First-principles data

With rev-vdW-DF2, we obtain for the band of the rock of CH3 bonded to N (the 2nd highest in wavenumber of 3 such; 3 modes per cell) at the reacting site after the step O-H* + Hf(NMe2)4 → O-Hf(NMe2)3* + HNMe2 on AlN(10-10) slab with a single H adsorbed on every top-layer N and a single OH on every top-layer Al (0.9 nm² cell) (remark: the product may have lower forms) an intensity-weighted band center in the harmonic approximation of 1112 cm-1.

Calculations on the etch step (*N)2SiF2 + HF(g) + NH3(g) → (*N)SiF3 + *NH + NH3(g) (HF breaking the Si-N back bond, with NH3 as the proton's relay; once the site has reacted with 1 HF) on Si3N4 (amorphous, surface NH2: 4.3 nm⁻², surface NH: 4.3 nm⁻²) (at the Si that starts bonded to F at 1.59, F at 1.60, N at 1.71 and N at 1.73 Å, whose 1.71 Å bond breaks, 1.16 nm² cell) with HSE06-D3(BJ)//r²SCAN+rVV10 (remark: one patch of a glass that a learned potential made; one site of one small amorphous model; the surface is metastable, as it has a lower form) yield a calculated E_gap (thin slab, incl. surface states, before reaction) of 4.60 eV, an E_HOMO − E_vac of the slab before reaction of -5.65 eV and a slab LUMO energy vs. vacuum before the reaction step of -1.05 eV.

With ωB97M-V/SMD//B3LYP-D4, we obtain for the rupture of the Si–N bond of Si(NH2)2F-N(SiH3)2 (a molecular model of silicon nitride) by the OH⁻ anion together with the N(CH3)4⁺ cation in water (3 further explicit waters, etchant at 1 mol/L, its parts already together, associative path) (remark: this method missed its lab check; ωB97M-V's Si-N barriers are far below those from measured etch rates) a Gibbs free energy of activation ΔG‡ at 25 °C for the greatest climb from the reactants or any previously reached minimum of 54.0 kJ mol⁻¹ and a log10 of the reaction rate per bond in 1/s from the Eyring equation at 25 °C with the preassociated etchant complex at 1 M of 3.3.

Calculations on silicon substituting for germanium in a free-standing black-phosphorus-like puckered GeS monolayer with dielectric-dependent range-separated hybrid r²SCAN (remark: the defect holds the carrier little better than the perfect sheet does; one charge is never the lowest in HSE06 (negative U); an unsure charge correction; a charge is only barely stable; such values missed their lab check) yield a (-/2-) double acceptor level above the valence band of 3.09 eV, a (-/2-) double acceptor level below the conduction band of 0.37 eV and a (-1/-2) transition level referenced to vacuum of -3.06 eV.

With binary-encounter-Bethe (BEB) theory on G0W0 levels//ωB97X-D3(BJ), we obtain for gaseous CHF2CH2 (name: 2,2-difluoroethyl radical) (remark: not checked against measurements) an electron energy at the peak of the ionisation cross section of 98 eV.

With HSE06 ΔSCF on r²SCAN+rVV10 geometries, we obtain for a surface O atom (bonded to 3 Hf, and to Si of the adsorbate; 1.4 Å below the adsorbate-free surface's top heavy atom) beside reacted SiCl4 (split into Cl3Si (on Hf and O) and Cl (with no bond to the surface)) on hydroxylated m-HfO2(-111) surface with terminal OH, bridging OH and H2O coverages of 2.3, 2.3 and 2.3 nm⁻² (coverage 0.76 per nm²) (remark: its lab check passed, but had no case like this; other products may be lower) a binding energy Eb of the oxygen 1s level with respect to the vacuum level of the surface without adsorbates (calibrated to one measured line) of 535.42 eV and a ΔEB(O 1s) relative to the substrate line of 0.70 eV.

With rev-vdW-DF2, we obtain for the saddle point for O migration into the Rh(100) surface (1.7 O atoms/nm², between its most stable site up to 2.15 Å deep and that 2.15 to 4.3 Å deep) (remark: the saddle leads to a state with a displaced host atom) a largest shift in a host atom's position of 0.83 angstrom and a host strain energy E_strain of 2.37 eV.

Calculations on Li_Ga in GaP (charge -1, spin 1/2, about C3v symmetry, nucleus: Ga with 4 P at 2.34 to 2.38 Å, 2.34 Å from the atom with the most spin, mean of 3 alike) with PBEsol on HSE06 geometries yield a spin density integrated over the atom's Voronoi cell of 0.006 electrons.

With GGA-PBEsol, we obtain for the band of the O-H stretch of hydrogen-bonded OH bonded to Si (one mode per cell) at the reacting site before the step O-H* + O-HfBr3* → (O)2HfBr2* + HBr (earlier: HfBr4 binds at O-H and loses Br as HBr) on amorphous SiO2 surface model (OH coverage = 4.1 nm⁻²) (1.5 nm² cell) (remark: such values missed their lab check in r2SCAN+rVV10; one small patch, and a learned potential made the glass) a band position (harmonic approximation) of 3305 cm-1.

With PBEsol on HSE06 geometries, we obtain for a nearest-neighbor P_Si–P_Si pair in HfSiO4 (#141) (charge -1, spin 1/2, about C1 symmetry, nucleus: P with 4 O at 1.68 to 1.74 Å and 1 P at 2.23 Å, part of the defect and with the most spin) (remark: this charge is never the stable one) a spin density integrated over the atom's Voronoi cell of 0.405 electrons.

Calculations on gaseous Co(CO)2(NO)(py) (name: dicarbonyl(nitrosyl)(pyridine)cobalt) with ωB97M-V without VV10//ωB97X-D3(BJ) (remark: not checked against measurements; spin-contaminated) yield a mean electronic polarisability at zero frequency of 21.0 Å^3.

With r²SCAN+rVV10, we obtain for the reaction Ta-O + CH3OH → Ta-OCH3 + H-O of one molecule with one Ta-O bond in Ta2O5 with an amorphous structure (at one 1.97 Å bond picked for a low transition state and for a low product, with the attacked Ta bonded to 6 O, and the leaving O to 2 Ta at an angle of 171° to the bond, in the product) (remark: a learned potential made the glass; other bonds change too; the attacked bond doesn't fully break) a Bader charge on Ta at the site of attack of 2.97 e, a partial charge (Bader) on the leaving O of -1.27 e, a Bader charge on the O atom of the molecule of -1.21 e and an AIM charge on the hydrogen atom being transferred of 0.64 e.

With HSE06 on r²SCAN geometries, we obtain for an O atom (bonded to 3 In and 1 Zn; 3.96 Å from the defect) at interstitial H (charge +1; as a hydroxyl; nearest metals Zn at 2.4 Å, In at 2.5 Å, Zn at 2.7 Å, In at 2.8 Å and Ga at 2.8 Å) in amorphous indium gallium zinc oxide with an atomic ratio of In:Ga:Zn = 3:1:2 (remark: such values missed their lab check; a learned potential made the glass) a ¹⁷O QCC (C_Q) of 2.32 MHz.

Calculations on the dissociation of adsorbed MoO2Br2 into adsorbed MoO2Br and Br on CO-precovered Mo(110) (10.7 CO per nm²) (1.12 nm² cell) with r²SCAN+rVV10//rev-vdW-DF2 (remark: the same calculation in rev-vdW-DF2 missed its lab check on clean surfaces' barriers; it may split as it lands; the saddle has no imaginary mode on a rigid slab) yield a forward barrier Ea,fwd, referenced to the adsorbed reactant of 0.81 eV.

With DFT-LDA, we obtain for layered hexagonal AlN co-doped with 12.5 cat% In and 12.5 cat% La, held flat (stress-free, one quasi-random Al36In6La6N48 cell) (remark: not checked against measurements) a total energy relative to the wurtzite structure of 272.5 meV per formula unit.

Calculations on gaseous WCl5(PMe3) (name: pentachloro(trimethylphosphine)tungsten) with G0W0@ωB97X-D3(BJ)//ωB97X-D3(BJ) (remark: not checked against measurements) yield an IE of occupied level 19, numbered from the top with degenerate levels merged of 15.8 eV, an IE of occupied level 20, numbered from the top with degenerate levels merged of 16.4 eV, an IE of occupied level 21, numbered from the top with degenerate levels merged of 18.9 eV, an IE of occupied level 22, numbered from the top with degenerate levels merged of 23.4 eV, an IE of occupied level 23, numbered from the top with degenerate levels merged of 24.1 eV and an IE of occupied level 24, numbered from the top with degenerate levels merged of 24.9 eV.